{"formula": "HfO2(-111) (monoclinic, fluorinated, 18.3 F/nm²)", "case": "one impact of a neutral 35 eV Ar atom, incident along the normal, aimed at a point 0.1 Å from the middle of the widest gap between the top atoms, on a line that passes 1.73 Å from F 1.0 Å above the top and 1.85 Å from F 0.3 Å above the top, slab at 0 K, depths below the host's highest atom, negative above it", "xc": "r²SCAN molecular dynamics", "remark": "one trajectory, not a mean", "distance from the projectile to its nearest atom (at 32.2 fs) [Å]": 1.86, "distance from the projectile to its nearest atom (at 40.4 fs) [Å]": 1.80, "distance from the projectile to its nearest atom (at 49.1 fs) [Å]": 2.08, "distance from the projectile to its nearest atom (at 58 fs) [Å]": 2.71, "distance from the projectile to its nearest atom (at 67 fs) [Å]": 3.22, "distance from the projectile to its nearest atom (at 75.9 fs) [Å]": 3.62}
{"formula": "(0001) surface of graphite", "case": "one impact of a neutral 14 eV Ar atom, θi = 45° from the normal, impact parameters b1 = 1.90 Å and b2 = 0.92 Å (both top-layer C), Ts = 0 K, depth = 0 at the topmost host atom, negative above", "xc": "r²SCAN molecular dynamics", "remark": "one trajectory, not a mean", "distance from the projectile to its nearest atom (at 58.6 fs) [Å]": 2.51, "distance from the projectile to its nearest atom (at 70.8 fs) [Å]": 2.77, "distance from the projectile to its nearest atom (at 82.8 fs) [Å]": 3.25, "distance from the projectile to its nearest atom (at 94.8 fs) [Å]": 3.52, "distance from the projectile to its nearest atom (at 106.8 fs) [Å]": 3.72}
{"formula": "bare Pt(111)", "case": "one impact of a neutral 6.8 eV Xe atom, incident at 45° from the normal, on a line that passes 1.72 Å from Pt at the top and 1.99 Å from Pt at the top, slab at 0 K, depths below the host's highest atom, negative above it", "xc": "r²SCAN molecular dynamics", "remark": "one trajectory, not a mean", "distance from the projectile to its nearest atom (at 1.3 fs) [Å]": 4.45, "distance from the projectile to its nearest atom (at 24 fs) [Å]": 4.07, "distance from the projectile to its nearest atom (at 44.4 fs) [Å]": 3.56, "distance from the projectile to its nearest atom (at 64.9 fs) [Å]": 3.01, "distance from the projectile to its nearest atom (at 85.7 fs) [Å]": 2.51, "distance from the projectile to its nearest atom (at 108.5 fs) [Å]": 2.23}
{"formula": "clean Mo(110) surface", "case": "one impact of a neutral 25 eV Ar atom, target at 0 K, bombarded at normal incidence, line of incidence 1.56 and 1.68 Å from two Mo atoms in the top surface plane, depth zero at the highest host atom, negative on the vacuum side", "xc": "r²SCAN molecular dynamics", "remark": "one trajectory, not a mean", "distance from the projectile to its nearest atom (at 1.2 fs) [Å]": 4.22, "distance from the projectile to its nearest atom (at 7.1 fs) [Å]": 3.63, "distance from the projectile to its nearest atom (at 13 fs) [Å]": 3.05, "distance from the projectile to its nearest atom (at 19 fs) [Å]": 2.52, "distance from the projectile to its nearest atom (at 25.3 fs) [Å]": 2.06, "distance from the projectile to its nearest atom (at 32.8 fs) [Å]": 1.80}
{"formula": "amorphous SiO2 with 1.4 free OH per nm²", "case": "one impact of a neutral 25 eV H atom, incident along the normal, aimed at a point 0.1 Å from the highest Si atom, on a line that passes 1.28 Å from O at the top and 1.96 Å from H 0.1 Å above the top, slab at 0 K, depths below the host's highest atom, negative above it", "xc": "r²SCAN molecular dynamics", "remark": "the pseudopotentials make the closest collision's repulsion too low; one trajectory, not a mean; a learned potential made the glass", "distance from the projectile to its nearest atom (at 5.7 fs) [Å]": 1.12, "distance from the projectile to its nearest atom (at 6.8 fs) [Å]": 1.69, "distance from the projectile to its nearest atom (at 7.7 fs) [Å]": 2.08, "distance from the projectile to its nearest atom (at 8.7 fs) [Å]": 2.57, "distance from the projectile to its nearest atom (at 9.7 fs) [Å]": 3.11}
{"formula": "bare Cu(111)", "case": "one impact of a neutral 25 eV Ar atom, incident along the normal, on a line that passes 1.39 Å from Cu at the top and 1.43 Å from Cu at the top, slab at 0 K, depths below the host's highest atom, negative above it", "xc": "r²SCAN molecular dynamics", "remark": "one trajectory, not a mean", "distance from the projectile to its nearest atom (at 1.2 fs) [Å]": 3.97, "distance from the projectile to its nearest atom (at 7.1 fs) [Å]": 3.37, "distance from the projectile to its nearest atom (at 13 fs) [Å]": 2.80, "distance from the projectile to its nearest atom (at 19.1 fs) [Å]": 2.26, "distance from the projectile to its nearest atom (at 25.5 fs) [Å]": 1.82, "distance from the projectile to its nearest atom (at 30.1 fs) [Å]": 1.66}
{"formula": "clean W(100) surface", "case": "one impact of a neutral 15 eV He atom, target at 0 K, bombarded at normal incidence, line of incidence 1.36 Å from W in the surface plane and 1.23 Å from W 1.5 Å beneath it, depth zero at the highest host atom, negative on the vacuum side", "xc": "r²SCAN molecular dynamics", "remark": "one trajectory, not a mean", "distance from the projectile to its nearest atom (at 16.3 fs) [Å]": 1.32, "distance from the projectile to its nearest atom (at 17.7 fs) [Å]": 1.22, "distance from the projectile to its nearest atom (at 27.6 fs) [Å]": 1.42, "distance from the projectile to its nearest atom (at 36.8 fs) [Å]": 1.83, "distance from the projectile to its nearest atom (at 42.1 fs) [Å]": 2.23, "distance from the projectile to its nearest atom (at 49.8 fs) [Å]": 3.73}
{"formula": "initially bare Si(100), with buckled dimers (p(2×2)), after adding 13.5 F per nm²", "case": "one impact of a neutral 25 eV Ar atom, incident along the normal, aimed at a point 0.1 Å from the middle of the widest gap between the top atoms, on a line that passes 1.44 Å from F 0.5 Å below the top and 0.89 Å from Si 3.5 Å below the top, slab at 0 K, depths below the host's highest atom, negative above it", "xc": "r²SCAN molecular dynamics", "remark": "one trajectory, not a mean", "distance from the projectile to its nearest atom (at 672.5 fs) [Å]": 3.34}
{"formula": "amorphous Si3N4 bearing fluorine and NH in a rearranged geometry", "case": "one impact of a neutral 25 eV Ar atom, incident along the normal, aimed at a point 0.1 Å from the middle of the widest gap between the top atoms, on a line that passes 0.24 Å from H 1.7 Å below the top and 0.37 Å from N 2.5 Å below the top, slab at 0 K, depths below the host's highest atom, negative above it", "xc": "r²SCAN molecular dynamics", "remark": "one trajectory, not a mean; a learned potential made the glass", "distance from the projectile to its nearest atom (at 1.2 fs) [Å]": 2.95, "distance from the projectile to its nearest atom (at 7.1 fs) [Å]": 2.30, "distance from the projectile to its nearest atom (at 13 fs) [Å]": 1.71, "distance from the projectile to its nearest atom (at 19.7 fs) [Å]": 1.62, "distance from the projectile to its nearest atom (at 24.3 fs) [Å]": 1.80, "distance from the projectile to its nearest atom (at 27.8 fs) [Å]": 1.88}
{"formula": "monolayer of MoS2", "case": "one impact of a neutral 15 eV Ar atom, incident along the normal, aimed at a point 0.1 Å from the highest Mo atom, on a line that passes 1.77 Å from S at the top and 1.80 Å from S at the top, slab at 0 K, depths below the host's highest atom, negative above it", "xc": "r²SCAN molecular dynamics", "remark": "one trajectory, not a mean", "distance from the projectile to its nearest atom (at 1.3 fs) [Å]": 3.73, "distance from the projectile to its nearest atom (at 8.9 fs) [Å]": 3.18, "distance from the projectile to its nearest atom (at 16.7 fs) [Å]": 2.67, "distance from the projectile to its nearest atom (at 25.1 fs) [Å]": 2.28, "distance from the projectile to its nearest atom (at 31.5 fs) [Å]": 2.16, "distance from the projectile to its nearest atom (at 43.4 fs) [Å]": 2.28}
{"formula": "MgO(100) surface without adsorbates", "case": "one impact of a neutral 35 eV Ar atom, incident along the normal, on a line that passes 1.09 Å from O at the top and 1.11 Å from Mg at the top, slab at 0 K, depths below the host's highest atom, negative above it", "xc": "r²SCAN molecular dynamics", "remark": "one trajectory, not a mean", "distance from the projectile to its nearest atom (at 0.7 fs) [Å]": 4.06, "distance from the projectile to its nearest atom (at 5.5 fs) [Å]": 3.46, "distance from the projectile to its nearest atom (at 10.4 fs) [Å]": 2.87, "distance from the projectile to its nearest atom (at 15.2 fs) [Å]": 2.31, "distance from the projectile to its nearest atom (at 20.3 fs) [Å]": 1.83, "distance from the projectile to its nearest atom (at 24.6 fs) [Å]": 1.60}
{"formula": "bare Ru(0001)", "case": "one impact of a neutral 15 eV Ar atom, incident along the normal, aimed at a point 0.1 Å from the middle of the widest gap between the top atoms, on a line that passes 1.46 Å from Ru at the top and 1.58 Å from Ru at the top, slab at 0 K, depths below the host's highest atom, negative above it", "xc": "r²SCAN molecular dynamics", "remark": "one trajectory, not a mean", "distance from the projectile to its nearest atom (at 56.7 fs) [Å]": 2.05, "distance from the projectile to its nearest atom (at 76 fs) [Å]": 2.73, "distance from the projectile to its nearest atom (at 91.2 fs) [Å]": 3.26, "distance from the projectile to its nearest atom (at 105.4 fs) [Å]": 3.70, "distance from the projectile to its nearest atom (at 119.4 fs) [Å]": 4.13, "distance from the projectile to its nearest atom (at 133.4 fs) [Å]": 4.60}
{"formula": "GaN(0001), with three Cl for every four top Ga atoms", "case": "one impact of a neutral 25 eV Ne atom, incident at 90° to the surface plane, undeflected path 1.42 Å from Cl and 0.16 Å from Ga, respectively 1.8 Å above and 0.1 Å below the highest host atom, depth positive below that atom, target temperature 0 K", "xc": "r²SCAN molecular dynamics", "remark": "one trajectory, not a mean", "distance from the projectile to its nearest atom (at 28.7 fs) [Å]": 1.51, "distance from the projectile to its nearest atom (at 33.6 fs) [Å]": 1.58, "distance from the projectile to its nearest atom (at 44.5 fs) [Å]": 1.84, "distance from the projectile to its nearest atom (at 68.6 fs) [Å]": 2.19, "distance from the projectile to its nearest atom (at 91.6 fs) [Å]": 2.47, "distance from the projectile to its nearest atom (at 105.5 fs) [Å]": 3.56}